First-principles data

compound & space group & system & functional & formation energy [eV] \\
\hline
InAl2As2P & P3m1 & neutral P_As center (next to 4 Al), supercell size: 54 atoms, reference: pure elements & PET-OMat-S (machine-learned potential) & -0.2 \\